First-principles data

Formula; Symmetry; System; Theory; ΔV/V_0 [%]
GeSi2; P-3m1; at 2 GPa; DFT-r2SCAN; -2.119
AgHg2AlTe4; I-42m; at 6 GPa; DFT-HSE06; -10.21
Sc6O; #162; at p = 0.5 GPa; DFT-r2SCAN; -0.709
GaAl2N3; #129; at p = 20 GPa; DFT-r2SCAN; -6.354
InAl2N3; #164; at p = 3 GPa; DFT-r2SCAN; -1.210
SrTe (strontium monotelluride); #194; at p = 3 GPa; DFT-HSE06; -7.294
ordered Mg0.5Zn0.5O; #160; at p = 2.5 GPa; DFT-r2SCAN; -1.721
BSi2P; #122; at p = 8 GPa; DFT-HSE06; -5.434
hexagonal boron nitride; -; at p = 6 GPa; r2SCAN+rVV10; -9.469
delafossite silver aluminium oxide; #166; at p = 6 GPa; DFT-r2SCAN; -3.176
ScAgSe2; #164; at p = 1 GPa; DFT-PBEsol; -1.278
ordered In0.5Al0.5N; #166; at p = 3 GPa; DFT-r2SCAN; -1.293
ScInN2; R-3m; at 9 GPa; DFT-r2SCAN; -4.067
CdS; P63mc; at 6 GPa; DFT-PBEsol; -7.791
C5P4; #161; at p = 0.5 GPa; r2SCAN+D3(BJ); -6.011
ordered Mg2.5Cd0.5Pt2Au; #139; at p = 10 GPa; DFT-r2SCAN; -6.726
MgCd2WO6; #146; at p = 7.5 GPa; DFT-r2SCAN; -4.653
MgZr2Rh; P4mm; at 3 GPa; DFT-r2SCAN; -2.920
AlS (aluminium monosulfide); #194; at p = 1.5 GPa; HSE06+D3; -5.208
BaZnO2 (barium zinc oxide); #63; at p = 15 GPa; DFT-r2SCAN; -10.89
AlBAs2; #160; at p = 10 GPa; DFT-r2SCAN; -8.617
LaYO2; #166; at p = 3 GPa; DFT-r2SCAN; -2.865
BiAsSe3; #160; at p = 3 GPa; r2SCAN+D3(BJ); -6.374
BaMnGe; #129; at p = 1 GPa; DFT-PBEsol; -3.669